First-principles data

When a Mg atom occupying an In lattice site in bixbyite In₂O₃ in Ia3̄, no. 206 (on the In site with 6 O neighbours at a mean 2.19 Å, net spin 2 μB at charge +1 and 1 μB at charge 0) is calculated with HSE06 (remark: the same atoms are lower as another defect; such values missed their lab check), the ħω_eff, charge state q = +1, along the +1/0 configuration coordinate is 22 meV, the reorganization energy in charge state 0, from the optimized geometry of charge state +1 is 1.22 eV, the mean number of phonons emitted (Huang–Rhys factor) on relaxing in charge state 0 from the charge +1 geometry is 38, the ħω_eff, charge state q = 0, along the +1/0 configuration coordinate is 29 meV and the emission FWHM at 0 K for electron capture in charge state +1 is 0.48 eV.